DFT results

gas-phase reaction GeMe3(NHEt) → GeMe3(NH2) + C2H4
functional: transition-state theory on ωB97M(2)//PBE0-D3(BJ)
remark: not checked against measurements
log10 of the first-order rate coefficient at the high-pressure limit, in s⁻¹, at 200 °C: -17.0
log10 of the first-order rate coefficient at the high-pressure limit, in s⁻¹, at 300 °C: -11.7
log10 of the first-order rate coefficient at the high-pressure limit, in s⁻¹, at 400 °C: -8.0